r2SCAN gives VTi₅N₃ (space group Cmmm) a field gradient Vzz (V) of 2.56 ×10²¹ V/m², a field gradient's asymmetry (V) of 0.32, a quadrupole coupling size (V) of 3.22 MHz and a highest NQR line (V) of 0.683 MHz.

r2SCAN gives SrSiB₂O₆ (space group R3̄) a field gradient Vzz (Sr) of -5.68 ×10²¹ V/m², a field gradient's asymmetry (Sr) of 0.00, a quadrupole coupling size (Sr) of 41.9 MHz, a highest NQR line (Sr) of 6.99 MHz, a field gradient Vzz (Si) of 0.36 ×10²¹ V/m² and a field gradient's asymmetry (Si) of 0.00.

r2SCAN predicts that Rb2ScF5 (space group C2/m) has a field gradient Vzz (Sc) of -1.63 ×10²¹ V/m², a field gradient's asymmetry (Sc) of 0.73, a quadrupole coupling size (Sc) of 8.69 MHz and a highest NQR line (Sc) of 1.76 MHz.

r2SCAN+U gives NpPO₄F (space group Pnma) a field gradient Vzz (P) of 2.03 ×10²¹ V/m², a field gradient's asymmetry (P) of 0.63, a field gradient Vzz (F) of 6.88 ×10²¹ V/m² and a field gradient's asymmetry (F) of 0.55.

r2SCAN+rVV10 predicts that CeAgK₂Cl₈ (space group P1̄) has a field gradient Vzz (K) of 0.94 ×10²¹ V/m², a field gradient's asymmetry (K) of 0.28, a quadrupole coupling size (K) of 1.36 MHz, a highest NQR line (K) of 0.691 MHz, a field gradient Vzz (Ag) of 4.37 ×10²¹ V/m² and a field gradient's asymmetry (Ag) of 0.52.

r2SCAN gives Pt₃YLa₂Ge₄ (space group P4̄m2) a field gradient Vzz (La) of 7.25 ×10²¹ V/m², a field gradient's asymmetry (La) of 0.47, a quadrupole coupling size (La) of 36.1 MHz, a highest NQR line (La) of 7.56 MHz, a field gradient Vzz (Y) of 0.77 ×10²¹ V/m² and a field gradient's asymmetry (Y) of 0.00.

r2SCAN+rVV10 predicts that ZnCd₂MgTe₄ (space group I4̄) has a field gradient Vzz (Mg) of -0.185 ×10²¹ V/m², a field gradient's asymmetry (Mg) of 0.00, a quadrupole coupling size (Mg) of 0.889 MHz, a highest NQR line (Mg) of 0.267 MHz, a field gradient Vzz (Zn) of -0.105 ×10²¹ V/m² and a field gradient's asymmetry (Zn) of 0.00.

r2SCAN+U+rVV10 predicts that FeMnTlCl₆ (space group P312) has a field gradient Vzz (Tl) of -5.20 ×10²¹ V/m², a field gradient's asymmetry (Tl) of 0.00, a field gradient Vzz (Mn) of 0.51 ×10²¹ V/m², a field gradient's asymmetry (Mn) of 0.01, a quadrupole coupling size (Mn) of 4.08 MHz and a highest NQR line (Mn) of 1.22 MHz.

r2SCAN gives ZrScLa₂As₄ (space group P2/m) a field gradient Vzz (Sc) of 0.42 ×10²¹ V/m², a field gradient's asymmetry (Sc) of 0.71, a quadrupole coupling size (Sc) of 2.25 MHz, a highest NQR line (Sc) of 0.457 MHz, a field gradient Vzz (Zr) of 1.25 ×10²¹ V/m² and a field gradient's asymmetry (Zr) of 0.40.

r2SCAN predicts that VCr₂S₄ (space group Pbam) has a field gradient Vzz (Cr) of -2.99 ×10²¹ V/m², a field gradient's asymmetry (Cr) of 0.51, a quadrupole coupling size (Cr) of 10.9 MHz, a highest NQR line (Cr) of 5.66 MHz, a field gradient Vzz (V) of -2.16 ×10²¹ V/m² and a field gradient's asymmetry (V) of 0.60.

r2SCAN predicts that Ca3Ti2O7 (space group Cmcm) has a field gradient Vzz (Ti) of -1.43 ×10²¹ V/m², a field gradient's asymmetry (Ti) of 0.97, a quadrupole coupling size (Ti) of 8.55 MHz and a highest NQR line (Ti) of 1.65 MHz.

r2SCAN+U predicts that MnCs₃F₅ (space group I4/mcm) has a field gradient Vzz (Mn) of -1.62 ×10²¹ V/m², a field gradient's asymmetry (Mn) of 0.00, a quadrupole coupling size (Mn) of 12.9 MHz and a highest NQR line (Mn) of 3.87 MHz.